First-principles data

rev-vdW-DF2 predicts that the band of the Hf-O stretch of OH bonded to Hf (mixed with the bend of OH bonded to Hf; one mode per cell) at the reacting site before the step O-HfCl(OH)2* + H2O → O-Hf(OH)3* + HCl (earlier: HfCl4 binds at O-H and loses Cl as HCl, then H2O replaces the grafted group's Cl with OH, releasing HCl (twice)) on SiO2(101) (α-cristobalite, 4.9 single silanols/nm²) (cell covering 1.6 square nanometres) (remark: not checked against measurements) has an infrared intensity per cell for polarization perpendicular to the surface of 3.0 km/mol.
rev-vdW-DF2 predicts that the band of the Si-F stretch of F bonded to Si (mixed with the antisymmetric Si-N stretch of NH bonded to two Si; motion of the slab's own bonds; 9 modes per cell) on β-Si3N4(0001) with 6.0 F and 6.0 NH per nm² (cell covering 1.5 square nanometres) (remark: not checked against measurements) has an infrared intensity per cell for polarization perpendicular to the surface of 270 km/mol.
rev-vdW-DF2 predicts that the band of the symmetric C-H stretch of CH3 bonded to Si (3 modes per cell) at the reacting site after the step Si-H* + SiMe3(NMe2) → Si-SiMe3* + HNMe2 on H–Si(111) (one Si–H bond per surface Si) (cell covering 1.2 square nanometres) (remark: not checked against measurements; the product may have lower forms) has an infrared intensity per cell for polarization perpendicular to the surface of 11 km/mol.
r2SCAN+rVV10 predicts that the band of the bend of OH bonded to two Zn (mixed with the bend of OH bonded to Ga and Zn; the higher in wavenumber of 2 such; 2 modes per cell) at the reacting site after the step O-H* + O-AlCl2* → (O)2AlCl* + HCl (earlier: AlCl3 monomer binds at O-H and loses Cl as HCl) on a-InGaZnO4 surface at a coverage of 6.9 OH/nm² (cell covering 1.2 square nanometres) (remark: not checked against measurements; one small patch, and a learned potential made the glass; other bonds also changed, which the equation doesn't show; the product may have lower forms) has an infrared intensity per cell for polarization perpendicular to the surface of 37 km/mol.